DFT results

AlClI3 adsorbed on Al-terminated θ-CuAl2(001)
functional: optB88-vdW//rev-vdW-DF2
remark: the same calculation in rev-vdW-DF2 missed its lab check; an adsorbate has partly split; some starts fell apart, so it may be short-lived
formation energy (against Al(s), HCl(g), HI(g) and H2(g)): -6.71 eV